First-principles data

formula & symmetry & functional & G [GPa] & Young's modulus [GPa] \\
\hline
tetragonal copper(II) metaarsenite & No. 135 & r2SCAN+U & 18 & 46 \\